Simulation summary

HfSnS4 (P-3m1), (0001)-plane biaxial strain: +1% / rev-vdW-DF2 / volume: 23.0 Å³ per atom
Nb6MoPt (Pm-3) / vdW-DF-cx / volume: 17.1 Å³ per atom
CuPt-ordered GaAlAs2 (R3m), at 2 GPa / DFT (LDA) / volume: 21.7 Å³ per atom
ilmenite-type ZnTiO3 / PET-OMat-S+D3(BJ) (machine-learned potential) / volume: 10.5 Å³ per atom
BSi2As (I-42d), (001)-plane biaxial strain: +0.75% / SOGGA / volume: 16.2 Å³ per atom
Pd5AuAg2 (P2/m) / DFT-HSE06 / volume: 15.9 Å³ per atom
NdOs2Al2B (P4/mmm) / rev-vdW-DF2+U / volume: 16.8 Å³ per atom
BaMgPF (P4/nmm) / DFT-r2SCAN / volume: 22.2 Å³ per atom